Calculations on trigonal Ga$_2$AlSbAs$_2$ (P3m1) (+2% biaxial strain parallel to (10$\bar{1}$0)) with HSE06 (remark: doubtful: the step to a band edge, which was taken from another method's bands, may not hold here) yield a theoretical band gap of 0.16 eV.

With r²SCAN, we obtain for orthorhombic ordered Hf$_{0.5}$Zr$_{0.5}$N (Fdd2) (remark: doubtful: it includes the strain energy of another functional's geometry) a formation energy of -1.96 eV atom⁻¹.

Calculations on tetragonal CdPbTe$_2$ (P4/mmm) with PET-OMAD-S (machine-learned potential) yield a formation energy of -0.28 eV atom⁻¹.

Calculations on an isolated sheet of molybdenum(VI) sulfide (MoS$_3$) (uniaxially strained by -0.75% along a shortest lattice vector) with HSE06 (remark: doubtful: the cells may differ in a second way, such as a distortion that only some of them made, so their differences needn't come from the stated change) yield an electron affinity (EA) of 5.12 eV.